Computed values

formula; case; functional; remark; result
zircon-type HfSiO4; complex formed by a silicon-on-hafnium antisite and fluorine substituting for oxygen, charge 0, spin 1/2, about C1 symmetry, nucleus: Hf with 8 O at 2.05 to 2.30 Å, 3.17 Å from the atom with the most spin; r2SCAN on HSE06 geometries; the isotropic part lacks core polarization; "¹⁷⁷Hf Fermi contact hyperfine interaction 2.06 MHz; ¹⁷⁷Hf dipolar HFC A_dip (A∥ = A_iso + 2A_dip) 0.17 MHz"
bare tetragonal W2N(001), of the β-Mo2N type; ordered monolayer of the amine C18H39N (R-NH2 → RNH2*, R = octadecyl); optB88-vdW on rev-vdW-DF2 geometries; "not checked against measurements; the uncoated surface has a lower, rebuilt form; a small difference, which magnifies errors"; differential reaction energy per molecule from 3.64 to 5.46 molecules/nm² (negative = favorable) -3.0 eV
reaction MoOCl3* + Si* → MoOCl2* + SiCl* on Mo(110) precovered with 10.7 Si per nm²; 1.12 nm² cell; harmonic transition-state theory on optB88-vdW//rev-vdW-DF2; "the same calculation in rev-vdW-DF2 missed its lab check on clean surfaces' barriers; the surface itself rearranges; an adsorbed state may be short-lived; may be too fast, as any rise to the separated fragments isn't counted"; "log10 of the forward rate constant in s⁻¹ at 200 °C, per site at unit coverages 9.9; log10 of the forward rate constant in s⁻¹ at 300 °C, per site at unit coverages 10.3; log10 of the forward rate constant in s⁻¹ at 400 °C, per site at unit coverages 10.7"
indium gallium oxide (amorphous, 1 In per 1 Ga); "In atom (neighbours O at 2.09, 2.11, 2.11 and 2.14 Å; H at 1.99 Å; nearest metal In at 3.14 Å; 1.99 Å from the defect) at an O vacancy holding one H (charge 0; as H on metal; the missing O was bonded to 1 In and 2 Ga; nearest metals In at 2.1 Å, Ga at 2.1 Å, Ga at 2.2 Å, Ga at 3.1 Å and In at 3.4 Å)"; LAK on r2SCAN geometries; "a learned potential made the glass; this form is never the stable one in HSE06"; "integrated s spin density within the atom's PAW sphere 0.002 electrons; p spin population ρ_p inside the atom's PAW sphere 0.002 electrons; on-site d spin population (PAW sphere) 0.003 electrons"
H transfer to the surface (SiH4* → SiH3* + H*) on the Si-terminated (112) slab of tetragonal WSi2 with a preadsorbed O layer of 14.5 atoms nm⁻²; 1.24 nm² cell; harmonic transition-state theory on rev-vdW-DF2; "this method missed its lab check on clean surfaces' barriers; the layer has a lower arrangement that the search missed; the barrier may be too high, as the path starts above the reactants' lowest state; the surface itself rearranges; the layer rearranges into a higher form than its reference, and a lower one may exist; may include a further rebuilding of the surface"; log10 of the probability of reaction per impinging gas molecule at 300 °C, provided the layer does not block it -19.1
amorphous phase of In-Ga-Zn-O with 1:1:2 cation stoichiometry; O atom (neighbours Ga at 1.79 Å (which has 4 O), Ga at 1.80 Å (4 O)), defect-free, quenched sample 7, 1 eV broadening, energy scale calibrated to ZnO's measured peak; r2SCAN with half a core hole; "such values missed their lab check; a learned potential made the glass"; "oxygen K-edge photoabsorption onset (defined by σ reaching 0.25 Mb) 531.96 eV; spectral centroid E_c of the oxygen K-edge absorption in the range 528 to 548 eV 538.68 eV; O K-edge XAS peak position (1st of 2 peaks) 535.1 eV; O K-edge NEXAFS peak energy (2nd peak out of 2) 539.4 eV"
bare Ru(0001); "band of the skeletal bend at CH bonded to two C and Ru (mixed with the bend of CH bonded to two C and Ru; skeletal bend at Ru bonded to two C and 9 Ru; the higher in wavenumber of 2 such; one mode per cell) at the reacting site after the step C5H5* → C5H4* + H* (earlier: Cp is adsorbed alone), 1.0 nm² cell"; r2SCAN+rVV10; the product may have lower forms; portion of the band attributable to the stated motion 55 %
wurtzite GaN in which Ca replaces 18.8% of the cations and 6.25% of the N sites are left vacant for charge compensation; stress-free, one quasi-random Ga39Ca9N45 cell; LDA; "the same calculation in r2SCAN+rVV10 missed its lab check; the gap is narrow, which makes responses unsure"; "ε_xx^∞ (x ⊥ c) 6.70; extraordinary component of the high-frequency dielectric tensor, E ∥ c 6.81"
an O vacancy with added H near the interface of HfO2 on GaN(0001); 0.8 Å into the amorphous HfO2 from interface 1, the Ga face, (0001), of GaN against HfO2; HSE06; "one site in one model; includes a wider rearrangement of the stack; a lower structure may be missing; not checked against measurements"; energy released on binding a free H atom with the Fermi level in the middle of the GaN band gap 3.14 eV
amorphous In-Ga-Zn oxide (In:Ga:Zn = 3:1:1); "In atom (bonded to 5 O; 2.97 Å from the defect) at interstitial H (charge -1; as H on metal; nearest metals Zn at 1.6 Å, In at 1.9 Å, In at 3.0 Å, In at 3.4 Å and In at 3.5 Å)"; HSE06 on r2SCAN geometries; "such values missed their lab check, which had only other elements; a learned potential made the glass; usually not the lowest form at this charge"; C_Q(¹¹⁵In) -208 MHz
Ir(111)-(2×2)-O (θ = 1/4, fcc sites); "Br atom (bonded to Ti, and to Ir of the surface; one of 3 alike) of intact adsorbed TiBr4, coverage 0.98 per nm²"; PBEsol ΔSCF on r2SCAN+rVV10 geometries; "its lab check passed, but had no case like this; at best metastable, as a reacted form is lower; a bond of the surface opens"; Br 3d5/2 binding energy (referenced to the Fermi level, calibrated to one measured line) 68.60 eV
bare (111)-oriented gold surface; ordered monolayer of the carboxylic acid C8H8O2 (R-COOH → RCOO* + ½ H2, R = benzyl); optB88-vdW on rev-vdW-DF2 geometries; "this kind of calculation missed its lab check; without the herringbone reconstruction"; coverage Γ of lowest E per molecule (tested at 3.43, 3.92 and 4.58) 3.43 molecules/nm²
formation of Mo(C6H6)* and C6H6* from Mo(C6H6)2* on the Mo/N-terminated (001) facet of β-phase Mo2N; -; harmonic transition-state theory on optB88-vdW//rev-vdW-DF2; "the same calculation in rev-vdW-DF2 missed its lab check on barriers; the path may rise further; a lower path, on which other bonds change too, may exist; only an estimate, as no saddle converged"; "lg(k_rev/s⁻¹) at 300 °C, site-normalised, unit coverages -21.8; log10 of the reactive sticking coefficient at 300 °C -0.2"
amorphous phase of In-Ga-Zn-O with 5:1:3 cation stoichiometry; "In atom (bonded to 6 O; to 5 O without the defect; 3.16 Å from the defect) at an O vacancy holding one H (charge -1; as H on metal; the missing O was bonded to 2 In and 2 Zn; nearest metals In at 1.6 Å, In at 2.0 Å, Zn at 2.1 Å, Zn at 3.2 Å and Zn at 3.5 Å)"; HSE06 on r2SCAN geometries; "such values missed their lab check, which had only other elements; a learned potential made the glass; metals trap two of the electrons, and in HSE06 such forms are almost never as stable as charge +1; the sign means little, as η is near 1"; C_Q(¹¹⁵In) -343 MHz
the gas-phase ligand exchange Ti(CH3CH(CH3)O)4 + Al(CH3)3 → Ti(CH3CH(CH3)O)3(CH3) + Al(CH3CH(CH3)O)(CH3)2; -; PBE0-D3(BJ)//ωB97X-D3(BJ); not checked against measurements; ΔH of reaction at 298 K 13.9 kJ/mol
amorphous Ga2O3; reaction Ga-O + H2 → Ga-H + H-O of one molecule with one Ga-O bond, at one 1.92 Å bond picked as typical, with the attacked Ga bonded to 5 O, and the leaving O to 3 Ga at angles of 113° and 115° to the bond; transition-state theory on r2SCAN+rVV10; "not checked against measurements; a learned potential made the glass; reducing the cations instead may be far more favourable; a higher saddle may lie on the way; no tunnelling or back reaction"; "log10(A/s⁻¹) at 25 °C (ZPE term included in A) 13.3; log10(A/s⁻¹) at 400 °C (ZPE term included in A) 13.1; log10(A/s⁻¹) at 900 °C (ZPE term included in A) 12.9"